DFT results

We ran ωB97M-V/SMD//B3LYP-D4 on aqueous Si-C hydrolysis of low-k OSG (cluster model Si(CH3)2(OH)-CH3) (3 further explicit waters, in pure water, an alternative to the lowest path found, direct path with no adduct) (remark: this method missed its lab check) and found that its ΔG‡ at 25 °C (maximum rise in G from the reactants or any prior minimum) is 211.0 kJ/mol.

When the wet-chemical oxidation of SiGeSn by aqueous peracetic acid as modeled at the Si-H bond of the Si(SiH3)(SnH3)(OH)-H cluster (3 further explicit waters, etchant at 1 mol/L, an alternative to the lowest path found, one-step oxidation) is calculated with LC-ωPBE-D3(BJ)/SMD//B3LYP-D4 (remark: this method missed its lab check), the ΔG‡ at 25 °C (maximum rise in G from the reactants or any prior minimum) is 149.1 kJ/mol.